Calculated properties

| Crystal | Symmetry | Method | Density [g/cm³] | Mean distance to the nearest neighbour [Å] | Lattice constant a [Å] | Lattice constant c [Å] | Mean distance from the Sc site to its 12 nearest neighbours [Å] |
|---|---|---|---|---|---|---|---|
| scandium ruthenium iron oxide Sc₂RuFeO₆ | #123 | r2SCAN | 5.118 | 2.059 | 5.416 | 3.792 | 2.699 |